At the PET-OMat-S (machine-learned potential) level, La2Pd4CuGa3 (P-4m2) shows a lowest zone-center optical phonon frequency (negative if imaginary) of 33.27 cm-1.
At the SevenNet-l3i5 (machine-learned potential) level, monoclinic HfNb2Si3Ge3 (C2, monoclinic) shows a lowest zone-center optical phonon frequency (negative if imaginary) of 105.7 cm-1.
According to DFT (PBEsol), orthorhombic Zr3TiSe8 (Cmmm, orthorhombic) has a lowest zone-center optical phonon frequency (negative if imaginary) of 12.41 cm-1.
At the PET-OMat-S+D3(BJ) (machine-learned potential) level, monoclinic NaAuTeSe2 (C2/c, monoclinic) shows a lowest zone-center optical phonon frequency (negative if imaginary) of 36.47 cm-1.
At the MACE-MPA-0 (machine-learned potential) level, cubic WAgCoCu (F-43m, cubic) shows a lowest zone-center optical phonon frequency (negative if imaginary) of 98.23 cm-1.
At the PET-OMAD-S (machine-learned potential) level, rhombohedral TlRhS2 (R3m, rhombohedral) shows a lowest zone-center optical phonon frequency (negative if imaginary) of 42.07 cm-1.
At the DFT (r2SCAN) level, monoclinic KHSe (P2_1/m, monoclinic) (remark: doubtful: it relaxed to a cell whose proportions differ from the given one's by over 8%) shows a lowest zone-center optical phonon frequency (negative if imaginary) of 39.50 cm-1.
According to DFT (PBEsol), tetragonal Hf5Mn4Fe (P4/mmm, tetragonal) has a lowest zone-center optical phonon frequency (negative if imaginary) of 43.11 cm-1.
At the DFT (PBEsol) level, Mg2Cd3S4Se (I-4m2) shows a lowest zone-center optical phonon frequency (negative if imaginary) of 41.51 cm-1, an average high-frequency dielectric constant of 5.450 and a static refractive index n(0) averaged over directions of 2.334.
According to PET-OMAD-S (machine-learned potential), tetragonal AgCu (P4/mmm, tetragonal) has a lowest zone-center optical phonon frequency (negative if imaginary) of 152.9 cm-1.
According to DFT (PBEsol), monoclinic Ag3HfF7 (Cm, monoclinic) has a lowest zone-center optical phonon frequency (negative if imaginary) of 31.03 cm-1.
At the SevenNet-l3i5 (machine-learned potential) level, Ca2CdCuO4 (Cmmm) shows a lowest zone-center optical phonon frequency (negative if imaginary) of -102.3 cm-1.
At the DFT (PBEsol) level, monoclinic HfNiSi3 (P2/m, monoclinic) shows a lowest zone-center optical phonon frequency (negative if imaginary) of 61.13 cm-1.
According to PET-OMat-S (machine-learned potential), orthorhombic La3Pb7 (Cmmm, orthorhombic) has a lowest zone-center optical phonon frequency (negative if imaginary) of 30.60 cm-1.
According to DFT (r2SCAN), Lu6Cu2ZnAg3 (I4mm) has a lowest zone-center optical phonon frequency (negative if imaginary) of 50.70 cm-1.
According to PET-OMAD-S (machine-learned potential), Mg3ZnHg2S4Se2 (P1) has a lowest zone-center optical phonon frequency (negative if imaginary) of 30.47 cm-1.
At the PET-OMat-S (machine-learned potential) level, Ni4Re (I4/m) shows a lowest zone-center optical phonon frequency (negative if imaginary) of 173.0 cm-1.
According to PET-MAD-S 1.6 (machine-learned potential), tetragonal MgAu5Zn2 (I4/mmm, tetragonal) has a lowest zone-center optical phonon frequency (negative if imaginary) of 53.47 cm-1.
According to PET-MAD-S 1.6+D3(BJ) (machine-learned potential), wurtzite HgTe (P6_3mc, hexagonal) (constrained to the CdTe lattice) has a lowest zone-center optical phonon frequency (negative if imaginary) of 19.77 cm-1.
At the HSE06+D3 level, XeF4 (I4/m) (at 4 GPa) shows a lowest zone-center optical phonon frequency (negative if imaginary) of 174.5 cm-1.
According to r²SCAN+D3(BJ)-ATM, triclinic CH3N3O2Se (P-1, triclinic) has a lowest zone-center optical phonon frequency (negative if imaginary) of 48.46 cm-1, an average high-frequency dielectric constant of 2.692 and a static refractive index n(0) averaged over directions of 1.641.
At the PET-MAD-S 1.6+D3(BJ) (machine-learned potential) level, rhombohedral BiAt3 (R-3, rhombohedral) shows a lowest zone-center optical phonon frequency (negative if imaginary) of 25.04 cm-1.
At the PET-MAD-S 1.6 (machine-learned potential) level, trigonal ZrVMo2N4 (P3m1, trigonal) shows a lowest zone-center optical phonon frequency (negative if imaginary) of 123.7 cm-1.
At the SevenNet-0+D3(BJ) (machine-learned potential) level, Ag2MnSO6 (R3) shows a lowest zone-center optical phonon frequency (negative if imaginary) of 92.63 cm-1.